We ran r2SCAN on r2SCAN+rVV10 geometries on a Cl atom (in Cl2HSi; bonded to Si; one of 2 alike) of the adsorbed product of the step N-H* + SiHCl3 → N-SiHCl2* + HCl on (0001)-oriented β-Si₃N₄ with surface concentrations of 6.0 × 10¹⁴ NH₂/cm² and 6.0 × 10¹⁴ NH/cm² (adsorbed at an areal density of 0.67/nm²) (remark: the product may have lower forms) and found that its Bader atomic charge q(Cl) in the electronic ground state is -0.77 e, its Bader charge of Cl with the core hole (hole charge included) is 0.01 e and its Bader electron gain ΔN of the adsorbate in response to core ionization (overestimates the transferred charge) is 0.14.